Calculated properties

crystal & symmetry & system & theory & remark & result \\
\hline
amorphous In-Ga mixed oxide with a molar In-to-Ga ratio of 1:2 & - & O atom (bonded to 1 In and 2 Ga; to 2 In and 1 Ga without the defect; 3.18 Å from the defect) at an O vacancy with one H 4.3 Å away (charge +1; as H on metal; the missing O was bonded to 1 In and 2 Ga; the metals nearest to the vacant site are Ga at 1.9 Å, In at 2.0 Å, Ga at 2.3 Å, In at 2.9 Å and Ga at 3.5 Å) & HSE06 on r²SCAN geometries & such values missed their lab check; a learned potential made the glass & NQCC C_Q for ¹⁷O -4.77 MHz \\
(CH3)2NNH2* → CH3N(CH2)NH2* + H* on Ir(111) precovered with 7.8 CO/nm² & - & simulation cell of 1.03 nm² in the surface plane & RPBE//rev-vdW-DF2 & the layer rearranges into a higher form than its reference, and a lower one may exist; any barrier to entering the layer is left out & TS energy vs. gas-phase reactant 2.34 eV \\
Fe_2 cluster on monolayer WS$_{2}$ & - & lowest flat-lying form & r²SCAN+rVV10 & - & r$_{min}$(Fe-Fe) within the cluster 2.64 angstrom; shortest distance to a surface S atom 2.07 angstrom; sum of the Bader charges of the cluster atoms 1.13 e; Hirshfeld net spin population N↑ − N↓ of the cluster 4.6 μ_B; binding energy of the cluster to the surface, relative to the free cluster in the same frozen geometry (positive if bound) 2.22 eV \\
amorphous InGaZnO_x (In/Ga/Zn molar ratio 4/1/1) & - & O atom (bonded to 2 In and 1 Ga at 1.85 to 2.19 Å), defect-free, quenched sample 6 & r²SCAN & such values missed their lab check; a learned potential made the glass & NQCC C_Q for ¹⁷O 3.77 MHz; EFG tensor asymmetry 0.30 \\
inward migration of atomic fluorine at the (100) surface of copper & - & 1.7 F atoms/nm², from its most stable site on the surface to that 2.15 to 4.3 Å deep & rev-vdW-DF2 + harmonic transition-state theory & not checked against measurements; has an imaginary mode, so a lower structure may lie near; a lower route may have been missed; the saddle leads to a state with a displaced host atom & common logarithm of the first-order rate constant (s⁻¹) at 200 °C -20.8; common logarithm of the first-order rate constant (s⁻¹) at 300 °C -15.0; common logarithm of the first-order rate constant (s⁻¹) at 400 °C -11.0 \\
gaseous Zn(dmae)2 & - & name: bis(2-dimethylaminoethoxo)zinc & G0W0@ωB97X-D3(BJ)//ωB97X-D3(BJ) & not checked against measurements & negative of the energy of occupied level 26 relative to vacuum, counted from the highest, degenerate levels grouped 20.9 eV; negative of the energy of occupied level 27 relative to vacuum, counted from the highest, degenerate levels grouped 23.4 eV; negative of the energy of occupied level 28 relative to vacuum, counted from the highest, degenerate levels grouped 23.6 eV; negative of the energy of occupied level 29 relative to vacuum, counted from the highest, degenerate levels grouped 28.5 eV; negative of the energy of occupied level 30 relative to vacuum, counted from the highest, degenerate levels grouped 29.3 eV \\
cubic yttrium oxide & - & Hf at the Y position neighboring Hf at the Y position, charge -1, spin 1/2, on the Y site with 6 O at a mean 2.28 Å and the Y site with 6 O at a mean 2.28 Å, about C1 symmetry & HSE06 & - & total hafnium spin population 0.00 electrons; total oxygen spin population 0.37 electrons; total yttrium spin population 0.63 electrons \\
α-cristobalite SiO$_{2}$(101) with 4.9 Q³ silanols/nm² & - & C atom (in C2H3Cl2HfO2; bonded to 3 H and C) of the adsorbed product of the step O-HfCl3* + AcOH → O-HfCl2(OAc)* + HCl (earlier: HfCl4 binds at O-H and loses Cl as HCl), coverage 0.61 per nm² & r²SCAN+rVV10 & the product may have lower forms & bonded C–H distance 1.09 angstrom; interatomic distance between bonded C atoms 1.48 angstrom; height above the topmost non-hydrogen atom of the adsorbate-free surface 2.2 angstrom \\
P21/c-phase HfO$_{2}$ with 3.12% of cation sites La, 3.12% of cation sites Y and 1.56% of O sites vacant to compensate charge & - & stress-free, one quasi-random Hf30LaYO63 cell & GGA-PBEsol & - & mean static k value at fixed strain 18.7; minimum principal value of the static relative permittivity tensor at fixed strain 15.7; intermediate principal clamped static permittivity ε^S 19.5; ε$_{max}$^S (static, largest principal value) 20.8 \\
the intermediate in the aqueous oxidation of the Si-H bond of SiH2(GeH3)-H (a cluster model of SiGe) by H2O2 with NH3 & - & 3 further explicit waters, etchant at 1 mol/L, its parts already together, multistep oxidation; at this point: adduct & ωB97M-V/SMD//B3LYP-D4 & - & Wiberg bond index of the Si–H bond to the leaving group 0.92; net atomic charge of the silicon centre from intrinsic atomic orbitals 0.55 e; net atomic charge of the leaving H from IAO population analysis -0.18 e; bond order (Wiberg) of the new Si–O linkage 0.30 \\
the product complex of the gas-phase ligand exchange Ir(hfac)(CO)2 + AlCl3 → IrCl(CO)2 + Al(hfac)Cl2 & - & singlet; hfac: hexafluoroacetylacetonate & ωB97X-D3(BJ) & - & Ir–O distance (bond broken in the reaction) 4.70 angstrom; MBO of the Ir–O bond that breaks in the reaction 0.00; Al–Cl distance (bond broken in the reaction) 2.32 angstrom; MBO of the Al–Cl bond that breaks in the reaction 0.67; r_Ir–Cl (bond formed during the reaction) 2.37 angstrom; Mayer bond order (MBO) of the Ir–Cl bond created during the reaction 0.51 \\
exit-channel complex of the protolysis NiClI(g) + HI(g) → NiI$_{2}$(g) + HCl(g) & - & triplet & ωB97X-D3(BJ) & - & r_H–Cl (bond formed during the reaction) 1.29 angstrom; Mayer bond order (MBO) of the H–Cl bond created during the reaction 0.93 \\
borophosphosilicate glass with three B and two P to 14 Si (modelled as Si28B6P4O75) & - & reaction P-O + HBr → P-Br + H-O of one molecule with one P-O bond, at one 1.58 Å bond picked as typical, with the attacked P bonded to 4 O, and the leaving O to 1 B and 1 P at an angle of 140° to the bond, with the molecule beside it, before it reacts & r²SCAN+rVV10 & the glass is a bond-switching model & Bader charge on the attacked P atom 3.81 e; AIM charge on the departing oxygen atom -1.58 e; Bader charge of the molecule-derived Br -0.47 e; QTAIM charge of the transferred H atom 0.41 e \\
supported Ni_6 cluster on bare TiC(100) & - & unreacted with the surface & r²SCAN+rVV10 & this method missed its lab check & energy of the heaped or upright form relative to the flat-lying form 0.31 eV \\
wurtzite gallium nitride & P6$_{3}$mc & Fe at the Ga position neighboring Ca at the Ga position, charge 0, spin 2, about Cs symmetry, nucleus: Fe with 4 N at 1.82 to 1.95 Å, part of the defect and with the most spin & r²SCAN on HSE06 geometries & - & N↑ − N↓ in the atom's Voronoi cell 3.405 electrons \\
Al-site Mn at the Σ11 (113) symmetric grain boundary ([1$\bar{1}$0] tilt axis) of L12-type Al$_{3}$Sc & - & one solute atom per 1.11 nm² & RPBE & not checked against measurements & effect of solute on work of separation, per solute atom, Rice-Wang (positive = cohesion-enhancing, negative = embrittling), without solute rearrangement to other surface sites 0.77 eV \\